First-principles data

According to DFT-LDA, TiO₂:La (rutile, 2 La_Ti + 1 V_O in 8 f.u.) (lowest arrangement found, (110) film at 0% biaxial strain, space group P1, the ideal rutile cell's axes a ≤ b) (remark: not checked against measurements; the rutile cell is partly reconstructed; for one orientation of the dopants; undoped rutile TiO2 comes out much too soft; includes local shifts around the defects) has a mean Ti polar displacement along the a axis of 0.033 Å, an average polar displacement of Ti along b of 0.023 Å, a mean polar displacement Δ_Ti along c of 0.047 Å and a point-charge polarization with formal ionic charges of 7.9 μC/cm2. According to DFT (PBEsol), anatase-phase TiO₂ in which 1 In and 1 V replace Ti atoms in a cell of 8 formula units (lowest arrangement found, stress-free, space group Cmm2, the ideal anatase cell's axes a ≤ b) (remark: not checked against measurements; includes local shifts around the defects) has a mean Ti polar displacement along the a axis of 0.000 Å, an average polar displacement of Ti along b of 0.000 Å and a mean polar displacement Δ_Ti along c of 0.003 Å. According to r2SCAN+rVV10, Be-doped anatase TiO₂ with 1 Be on the Ti sublattice and 2 H at interstitial sites per 8 f.u. (lowest arrangement found, stress-free, space group P1, the ideal anatase cell's axes a ≤ b) (remark: not checked against measurements; includes local shifts around the defects) has a mean Ti polar displacement along the a axis of 0.052 Å, an average polar displacement of Ti along b of 0.003 Å, a mean polar displacement Δ_Ti along c of 0.056 Å and a point-charge polarization with formal ionic charges of 13.8 μC/cm2. At the DFT-LDA level, perovskite SrTiO3 with 2 Y for Ti and 1 O vacancy in 8 formula units (lowest arrangement found, stress-free, space group P1, pseudocubic axes a ≤ b ≤ c) (remark: not checked against measurements; omits the quantum motion that keeps real SrTiO3 non-polar; includes local shifts around the defects) shows a mean Ti polar displacement along the a axis of 0.059 Å, an average polar displacement of Ti along b of 0.018 Å and a mean polar displacement Δ_Ti along c of 0.081 Å. At the DFT (PBEsol) level, anatase TiO2 with 1 Al for Ti and 1 V for Ti in 16 formula units (lowest arrangement found, stress-free, space group P1, the ideal anatase cell's axes a ≤ b) (remark: not checked against measurements; includes local shifts around the defects) shows a mean Ti polar displacement along the a axis of 0.007 Å, an average polar displacement of Ti along b of 0.003 Å and a mean polar displacement Δ_Ti along c of 0.007 Å. According to DFT-LDA, rutile TiO2 with 1 Zr for Ti in 8 formula units ((110) film clamped to the lattice of MoO2, space group Cm, the ideal rutile cell's axes a ≤ b) (remark: not checked against measurements; for one orientation of the dopants; undoped rutile TiO2 comes out much too soft; includes local shifts around the defects) has a mean Ti polar displacement along the a axis of 0.030 Å, an average polar displacement of Ti along b of 0.030 Å and a mean polar displacement Δ_Ti along c of 0.002 Å. According to r2SCAN+rVV10, rutile TiO2 with 2 Dy for Ti and 1 O vacancy in 8 formula units (lowest arrangement found, stress-free, space group Imm2, the ideal rutile cell's axes a ≤ b) (remark: not checked against measurements; undoped rutile TiO2 comes out much too soft; includes local shifts around the defects) has a mean Ti polar displacement along the a axis of 0.081 Å, an average polar displacement of Ti along b of 0.081 Å, a mean polar displacement Δ_Ti along c of 0.000 Å and a point-charge polarization with formal ionic charges of 10.0 μC/cm2. According to r2SCAN+rVV10, TiO₂:Al (rutile, 2 Al_Ti + 1 V_O in 16 f.u.) (lowest arrangement found, (101) film at +1% biaxial strain, space group P1, the ideal rutile cell's axes) (remark: not checked against measurements; the rutile cell can't hold a distortion that may lower it; for one orientation of the dopants; undoped rutile TiO2 comes out much too soft; includes local shifts around the defects) has a mean Ti polar displacement along the a axis of 0.029 Å, an average polar displacement of Ti along b of 0.031 Å and a mean polar displacement Δ_Ti along c of 0.022 Å. At the r2SCAN+rVV10 level, La-doped anatase TiO₂ with 1 La on the Ti sublattice and 1 Li at interstitial sites per 8 f.u. (lowest arrangement found, stress-free, space group P1, the ideal anatase cell's axes a ≤ b) (remark: not checked against measurements; includes local shifts around the defects) shows a mean Ti polar displacement along the a axis of 0.032 Å, an average polar displacement of Ti along b of 0.028 Å and a mean polar displacement Δ_Ti along c of 0.066 Å. At the r2SCAN+rVV10 level, an anatase cell of 16 TiO₂ units with Be occupying 1 of the Ti sites and 1 of the interstitial sites (lowest arrangement found, stress-free, space group P1, the ideal anatase cell's axes a ≤ b) (remark: not checked against measurements; includes local shifts around the defects) shows a mean Ti polar displacement along the a axis of 0.045 Å, an average polar displacement of Ti along b of 0.005 Å and a mean polar displacement Δ_Ti along c of 0.020 Å. According to DFT (PBEsol), rutile TiO2 with 1 Ga for Ti and 1 V for Ti in 8 formula units (lowest arrangement found, stress-free, space group P1, the ideal rutile cell's axes a ≤ b) (remark: not checked against measurements; undoped rutile TiO2 comes out much too soft; includes local shifts around the defects) has a mean Ti polar displacement along the a axis of 0.023 Å, an average polar displacement of Ti along b of 0.015 Å and a mean polar displacement Δ_Ti along c of 0.032 Å. According to r2SCAN+rVV10, anatase TiO2 with 1 In for Ti and 1 Sb for Ti in 8 formula units (lowest arrangement found, stress-free, space group P1, the ideal anatase cell's axes a ≤ b) (remark: not checked against measurements; includes local shifts around the defects) has a mean Ti polar displacement along the a axis of 0.018 Å, an average polar displacement of Ti along b of 0.007 Å and a mean polar displacement Δ_Ti along c of 0.004 Å. According to DFT (PBEsol), TiO₂:Mg (rutile, 1 Mg_Ti + 1 V_O in 12 f.u.) (lowest arrangement found, stress-free, space group Pm, the ideal rutile cell's axes a ≤ b) (remark: not checked against measurements; undoped rutile TiO2 comes out much too soft; includes local shifts around the defects) has a mean Ti polar displacement along the a axis of 0.000 Å, an average polar displacement of Ti along b of 0.000 Å and a mean polar displacement Δ_Ti along c of 0.088 Å. According to r2SCAN+rVV10, rutile-structured TiO₂ with V-for-Ti and N-for-O substitutions (2 and 2, respectively, per 8-f.u. supercell) (lowest arrangement found, stress-free, space group P1, the ideal rutile cell's axes a ≤ b) (remark: not checked against measurements; undoped rutile TiO2 comes out much too soft; includes local shifts around the defects) has a mean Ti polar displacement along the a axis of 0.006 Å, an average polar displacement of Ti along b of 0.020 Å and a mean polar displacement Δ_Ti along c of 0.137 Å. At the DFT (PBEsol) level, a (110)-oriented SrTiO₃/CaHfO₃ perovskite superlattice (1 and 1 cation planes in turn, stress-free, space group Ccc2, pseudocubic axes a ≤ b) (remark: not checked against measurements; omits the quantum motion that keeps real SrTiO3 non-polar) shows a mean Ti polar displacement along the a axis of 0.000 Å, an average polar displacement of Ti along b of 0.000 Å and a mean polar displacement Δ_Ti along c of 0.224 Å. According to DFT (PBEsol), rutile-phase TiO₂ doped substitutionally with 1 B in place of Ti and interstitially with 1 H per 8 formula units (lowest arrangement found, stress-free, space group P1, the ideal rutile cell's axes a ≤ b) (remark: not checked against measurements; undoped rutile TiO2 comes out much too soft; includes local shifts around the defects) has a mean Ti polar displacement along the a axis of 0.001 Å, an average polar displacement of Ti along b of 0.030 Å and a mean polar displacement Δ_Ti along c of 0.078 Å.